Simulation summary

| Crystal | Case | Method | Remark | Shortest Ta–Cl bond length [Å] | Longest Ta-Cl bond distance [Å] | Shortest adsorbate–surface Ta–O distance [Å] | Longest Ta–O bond length to the surface [Å] | Vertical offset Δz from the highest non-H atom of the pre-adsorption surface [Å] |
|---|---|---|---|---|---|---|---|---|
| non-crystalline SiO2 carrying 4.1 OH per nm² of surface | Ta atom (in Cl3Ta; bonded to 3 Cl, and to 2 O of the surface) of the adsorbed product of the step O-H* + O-TaCl4* → (O)2TaCl3* + HCl (earlier: TaCl5 binds at O-H and loses Cl as HCl), adsorbate coverage of 0.69 per nm² | r2SCAN+rVV10 | one small patch, and a learned potential made the glass; the surface is metastable, as it has a lower form; the product may have lower forms | 2.26 | 2.37 | 1.84 | 1.89 | 1.0 |